First-principles data

ordered V₃Sn₀.₅Si₀.₅ (Pm3̄, No. 200) / MS-PBEl / enthalpy of formation: -0.3 eV per atom
Ni₈As₂P (C2/m, No. 12), +0.8% equibiaxial strain in (001) / HISS / computed energy band gap: 0.0 eV
Cr₃Ni (Pm3̄n, No. 223), +0.5% equibiaxial strain in (001) / PBEsol / electronic density of states near the Fermi level (within about 0.2 eV): 1.458 states/eV per atom / E_strained − E_unstrained: 0.906 meV atom⁻¹ / average in-plane normal stress (+ tensile, − compressive): 2.770 GPa
Ca₂LaInSi (I4mm, No. 107), -1.5% equibiaxial strain in (001) / r2SCAN / strain perpendicular to the (001) plane: 0.826 %
Na₂Li₂CaBi₂ (R3̄m, No. 166) / HISS / computed E_g^dir: 1.177 eV / direction-averaged hole mass m_h (harmonic mean): 0.202 m_e
Cs₂InH₅ (P4/mmm, No. 123), uniaxially strained by +2% along [110], zero transverse strain / HSE06 / m_e*: 0.42 m_e
ZrGa₆ (Fm3̄m, No. 225) / r2SCAN / bulk modulus: 77 GPa
Nb₈Cu (I4/mmm, No. 139) / PBEsol / bulk modulus: 183 GPa